DFT results

compound	symmetry	case	functional	remark	energy of formation [eV/atom]
barium tungsten gallium oxide (Ba2WGaO6)	No. 225	-	rSCAN	-	-2.6
As2 Ge1 Mg1	No. 122	-	MACE-MPA-0 (machine-learned potential)	-	-0.3
intermetallic UCo2Ni2In	No. 115	-	r2SCAN+rVV10	-	-0.1
intermetallic RuCoAl2	No. 123	-	RPA@PBEsol	doubtful: it includes the strain energy of another functional's geometry	-0.6
intermetallic NbRu5Al4	No. 123	-	LDA	-	-0.6
Cu3 Sb1 Te4	No. 121	-	PBEsol	-	0.0
Co1 Ge1 Pt3 Si3	No. 6	-	WC	doubtful: it includes the strain energy of another functional's geometry	-0.6
cesium copper fluoride (CsCuF4)	No. 123	-	SCAN	-	-2.2
Mg2 S3 Se1 Zn2	No. 160	-	HSE06	-	-1.2
iridium nickel silicide (Ir5NiSi6)	No. 12	-	BEEF-vdW	doubtful: it includes the strain energy of another functional's geometry	-0.4
Be2 S2 Se1 Zn1	No. 36	-	MS0	doubtful: it includes the strain energy of another functional's geometry	-1.0
ordered Zn0.5Mg0.5Se	No. 26	-	r2SCAN	-	-1.1
intermetallic RhCuAl4	No. 12	-	BEEF-vdW	-	-0.4
silver cadmium indium selenide (AgCdInSe3)	No. 8	Cm order with 57% unlike pairs	r2SCAN	-	-0.6
intermetallic CoNi3Cu4	No. 99	-	revTPSS	doubtful: it includes the strain energy of another functional's geometry	0.0
Sc2MnNi	P4/mmm	-	HSE06	doubtful	-0.3